Computed values

DFT-PBEsol predicts that a single Ru adatom on Cu(111) with Mo in a quarter of its top layer (remark: not checked against measurements; the adatom is metastable, as it's lower once it enters or rearranges the surface; it may sink or react before it hops; the added element's arrangement is assumed) has an Ea for hopping along the fast-diffusion direction of 0.786 eV and a barrier for replacement of a surface-layer atom by the adatom (exchange process) of 0.721 eV. DFT-PBEsol predicts that an isolated Ru adatom on a monolayer of Rh grown pseudomorphically on Ru(0001) (remark: not checked against measurements; the added element's arrangement is assumed) has an Ea for hopping along the fast-diffusion direction of 0.265 eV. RPBE predicts that a single tantalum atom on the (110) face of molybdenum (remark: the same calculation in r2SCAN+rVV10 missed its lab check on barriers) has an Ea for hopping along the fast-diffusion direction of 0.512 eV. RPBE gives a single platinum atom on the (110) face of tungsten (remark: the same calculation in r2SCAN+rVV10 missed its lab check on barriers) an Ea for hopping along the fast-diffusion direction of 0.550 eV.